First-principles data

Formula; System; Functional; Remark; Result
elementary step CCCHCHCCO* + * → CCHCHCC* + CO* on Mo(111); -; harmonic transition-state theory on r2SCAN+rVV10//rev-vdW-DF2; "the same calculation in rev-vdW-DF2 missed its lab check on barriers; the saddle has no imaginary mode on a rigid slab"; "decadic logarithm of the forward rate coefficient in s⁻¹ at 200 °C 5.5; decadic logarithm of the forward rate coefficient in s⁻¹ at 300 °C 6.9; decadic logarithm of the forward rate coefficient in s⁻¹ at 400 °C 7.9"
CH2CHCC(a) → CHCHCC(a) + H(a) on the Ru(10-15) facet; -; harmonic transition-state theory on rev-vdW-DF2; this method missed its lab check on barriers; "decadic logarithm of the forward rate coefficient in s⁻¹ at 200 °C 8.1; decadic logarithm of the forward rate coefficient in s⁻¹ at 300 °C 9.0; decadic logarithm of the forward rate coefficient in s⁻¹ at 400 °C 9.6; log10 of the reverse reaction rate per site in s⁻¹ at unit coverages and 300 °C 8.0"
reaction Ir(EtCp)(cod)* → Ir(cod)* + (EtCp)* on Ir(111) precovered with 1.2 (EtCp) per nm²; 1.61 nm² cell, cod: 1,5-cyclooctadiene; harmonic transition-state theory on rev-vdW-DF2; "this method missed its lab check on clean surfaces' barriers; the barrier may be too high, as the path starts above the reactants' lowest state; the saddle is mainly another motion than the bond's breaking; may be too fast, as any rise to the separated fragments isn't counted"; "decadic logarithm of the forward rate coefficient in s⁻¹ at 200 °C -0.6; decadic logarithm of the forward rate coefficient in s⁻¹ at 300 °C 1.7; decadic logarithm of the forward rate coefficient in s⁻¹ at 400 °C 3.4"
BF2(a) → BF(a) + F(a) on the Rh(111) facet; -; harmonic transition-state theory on optB88-vdW//rev-vdW-DF2; the same calculation in rev-vdW-DF2 missed its lab check on barriers; "decadic logarithm of the forward rate coefficient in s⁻¹ at 200 °C 2.8; decadic logarithm of the forward rate coefficient in s⁻¹ at 300 °C 4.5; decadic logarithm of the forward rate coefficient in s⁻¹ at 400 °C 5.7; log10 of the reverse reaction rate per site in s⁻¹ at unit coverages and 300 °C 9.3"
the reaction N2* → 2 N* on Cu(111); -; harmonic transition-state theory on RPBE//rev-vdW-DF2; -; "decadic logarithm of the forward rate coefficient in s⁻¹ at 200 °C -38.3; decadic logarithm of the forward rate coefficient in s⁻¹ at 300 °C -30.1; decadic logarithm of the forward rate coefficient in s⁻¹ at 400 °C -24.2; log10 of the reverse reaction rate per site in s⁻¹ at unit coverages and 300 °C 3.6; log10 of the reaction probability per incident gas molecule at 300 °C -43.7"
reaction H2* → 2 H* on Si/Ti-terminated C54-TiSi2(131) (axes a < b < c); -; harmonic transition-state theory on optB88-vdW//rev-vdW-DF2; the same calculation in rev-vdW-DF2 missed its lab check on barriers; "decadic logarithm of the forward rate coefficient in s⁻¹ at 200 °C 7.2; decadic logarithm of the forward rate coefficient in s⁻¹ at 300 °C 8.0; decadic logarithm of the forward rate coefficient in s⁻¹ at 400 °C 8.5; log10 of the reverse reaction rate per site in s⁻¹ at unit coverages and 300 °C 8.2; log10 of the reaction probability per incident gas molecule at 300 °C -3.0"